[r²SCAN+rVV10 and PBEsol+U] Ba2Cu2USe5 (space group C2/m): wavenumber of the most intense infrared band = 135 cm⁻¹, integrated IR intensity (strongest peak) = 441 km/mol, combined IR intensity of all vibrational modes = 1590 km/mol, largest ωLO among the polar modes = 223 cm⁻¹
[r²SCAN and HSE06] barium copper uranium sulfide (Ba2Cu2US5) (space group C2/m): wavenumber of the most intense infrared band = 187 cm⁻¹